DFT results

thermal ALD of Ir on Ir(111) from Ir(acac)(CO)2, then O2 (doses: 10 Pa for 2 s then 100 Pa for 10 s, with 5 s purges, acac: acetylacetonate) was studied in a mean-field microkinetic model on optB88-vdW//rev-vdW-DF2 (worse than guessing on published processes) (remark: this model missed its lab check; the model has no sink for the precursor's carbon, so any that stays limits growth; self-limited growth), where its net areal density of Ir atoms added per cycle at 300 °C equals 3.7 atoms/nm².